Computed values

compound & space group & system & theory & remark & result \\
\hline
NiO2F & C222_1 & - & r2SCAN & - & average DOS within approximately ±0.4 eV of the Fermi level 0.473 states/eV per atom \\
Mn2Fe3Ni2 & C2/m & - & LDA & not the ground state; doubtful: it includes the strain energy of another functional's geometry & formation energy per atom -0.01 eV/atom \\
Hf12ZrAl3 & P4/mmm & neutral Hf antisite on the Al site (site 2 of 2), 32-atom supercell, referenced to the pure elements & PBEsol & - & formation energy E_f 1.55 eV \\
In4AlP4Sb & Cm & neutral missing In atom (site 2 of 4), 30-atom supercell, referenced to the pure elements & r2SCAN & - & formation energy E_f 4.15 eV \\
ordered HgS0.75Se0.25 & P3m1 & neutral interstitial Hg, 48-atom supercell, referenced to the pure elements & PBEsol & - & formation energy E_f 1.33 eV \\
TiNb3Ga2 & Cmmm & - & PBEsol & - & lowest ω_opt(Γ) (< 0 if imaginary) 126.1 cm-1 \\
NpGe3 & P4/mmm & neutral missing Np atom, supercell of 32 atoms, under germanium-rich conditions & PBEsol & - & formation energy E_f 1.18 eV \\
KScS2 & R-3m & (11-20) surface, 7.6 Å film & HSE06 & - & electron affinity χ 2.05 eV \\
Hf3Ti2NbO10 & Cm & neutral Hf vacancy (site 1 of 3), 48-atom cell, from the pure elements & r2SCAN & doubtful & formation energy E_f 2.29 eV \\
RaAg2SiSe4(001) surface & I222 & t_film = 12.5 Å & r2SCAN & - & electron affinity χ 3.50 eV \\
CoNiZnGe & F-43m & (110) surface, 8.1 Å film & BEEF-vdW & doubtful: it includes the strain energy of another functional's geometry & specific surface energy 1.05 J/m^2 \\
NiAgCu2Al6 & Cm & neutral Al vacancy (site 5 of 6), 30-atom cell & HSE03 & - & average DOS within approximately ±0.4 eV of the Fermi level 0.194 states/eV per atom \\
Ag4Hg2SiGeSe4Te4 & C2 & - & HSE12s & - & theoretical band gap 1.02 eV \\
Ta2Mo(11-20) surface & P-3m1 & t_film = 9.1 Å & EAM (force field) & - & specific surface energy 2.11 J/m^2 \\
LaYCu2S2Te2 & Pc & - & HSE06 & - & atomic volume 22.7 Å^3/atom \\
In3Ga2AlAs6 & P1 & P substituting for As (site 1 of 3), 1 in 18 & r2SCAN & - & substitutional energy -0.01 eV \\
Sr2PdZn3Ga4 & C222 & Al at the Ga position (site 2 of 3), substituted fraction x = 1/12 & PBEsol & - & average DOS within approximately ±0.4 eV of the Fermi level 0.431 states/eV per atom \\
Ag2HgGeS3Te(010) surface & Cm & t_film = 12.0 Å & mBEEF & doubtful: it includes the strain energy of another functional's geometry & specific surface energy 0.16 J/m^2 \\
Hf4AuC2S & P-6m2 & B at the C position, substituted fraction x = 1/8 & PET-OMAD-S (machine-learned potential) & - & substitutional energy 0.90 eV \\
USAs & P4/nmm & neutral As antisite on the S site, 24-atom supercell, referenced to the pure elements & r2SCAN & - & formation energy E_f 1.92 eV \\
MnZnCr4S8 & F-43m & neutral Zn-on-Cr antisite, 28-atom cell & rMS-RPBEl & doubtful: the moment doesn't fit the electron count, so bands are partly filled on this k-mesh & total magnetization of the cell 11.78 Bohr magnetons; maximum site-projected spin moment 4.121 Bohr magnetons \\
TaAlB(001) surface & Cmcm & t_film = 7.7 Å & v2-sregTM & - & average DOS within approximately ±0.2 eV of the Fermi level 0.351 states/eV per atom \\
Hf6TiMoC6N2 & Imm2 & - & MS-PBEl & - & atomic volume 11.7 Å^3/atom \\
Mg4Zn4S5Se3 & P3m1 & P at the Se position (site 3 of 3), substituted fraction x = 1/9 & r2SCAN+rVV10 & - & total magnetization of the cell 1 Bohr magnetons; maximum site-projected spin moment 0.428 Bohr magnetons \\
CaCo2B2N & I4/mmm & Se at the N position, substituted fraction x = 1/5 & r2SCAN & doubtful: the run may have ended in a false, metastable or unconverged electronic or spin state & average DOS within approximately ±0.4 eV of the Fermi level 0.468 states/eV per atom; spin polarisation in the vicinity of the Fermi level -49.99 %; total magnetization of the cell 2.648 Bohr magnetons; maximum site-projected spin moment 0.785 Bohr magnetons \\
Ti5Al11 & P4mm & neutral missing Al atom (site 5 of 7), 32-atom simulation cell & HSE06 & - & average DOS within approximately ±0.4 eV of the Fermi level 0.359 states/eV per atom \\
InAlP2 & Pm & Se substituting for P (site 1 of 6), 1 in 12 & PBEsol & - & substitutional energy 0.38 eV \\
TaSn2 & Fddd & (100) surface, 7.0 Å film & r2SCAN & - & WF 4.19 eV \\
TaCoNi2(100) surface & I-4m2 & t_film = 7.2 Å & PBEsol & - & specific surface energy 3.10 J/m^2 \\
Ca2PtO4 & Pbam & - & PBEsol & - & G_VRH 59.57 GPa; isotropic Young's modulus in the Voigt–Reuss–Hill (VRH) scheme 154.7 GPa; Voigt-Reuss-Hill Poisson ratio ν_VRH 0.298; isotropic aggregate V_P 5.656 km s⁻¹; polycrystalline shear wave velocity 3.031 km s⁻¹; Debye temperature Θ_D from the average sound velocity 435.3 K \\
Ti5MnRh6 & P2/m & neutral missing Rh atom (12-fold site), 24-atom simulation cell & r2SCAN & - & average DOS within approximately ±0.4 eV of the Fermi level 0.800 states/eV per atom; spin polarisation in the vicinity of the Fermi level -9.28 %; total magnetization of the cell 7.799 Bohr magnetons; maximum site-projected spin moment 4.118 Bohr magnetons \\
TiTaNb2C3 & R3m & - & r2SCAN & - & unit-cell parameter a 3.120 angstrom; cell length c 30.23 angstrom; ρ 8.810 g/cm^3; average nearest-neighbor distance 2.167 angstrom; minimum interatomic distance 2.140 angstrom \\